* monoclinic ScMgAg₂Au₃ (space group C2): MACE-MPA-0 (machine-learned potential) (remark: without LO-TO splitting) highest phonon wavenumber at q = 0 (without LO–TO splitting) 281 cm-1
* hexagonal Ni₂PbGa₂ (space group P6₃/mmc): HSE (remark: without LO-TO splitting) highest phonon wavenumber at q = 0 (without LO–TO splitting) 216 cm-1